1. amorphous HfO2 with 6.7 OH per nm², reaction O-[C4H12NSi]* + Hf(NO3)4 → O-Hf(NO3)3* + [C4H12NSi]NO3 at a full inhibitor layer of bis(dimethylamino)dimethylsilane (bound by SiMe2(NMe2)2 + H* → SiC4H12N* + C2H7N; 1.7 per nm²), 1.19 nm² cell, gas at 10 Pa: transition-state theory on rev-vdW-DF2//r2SCAN+rVV10 (remark: not checked against measurements; an unconfirmed saddle; one patch of a glass that a learned potential made; with estimated vibrations) log10(r_net / s⁻¹) per site at 150 °C, competing reactions neglected -21.9, log10(r_net / s⁻¹) per site at 250 °C, competing reactions neglected -18.5, log10(r_net / s⁻¹) per site at 350 °C, competing reactions neglected -16.1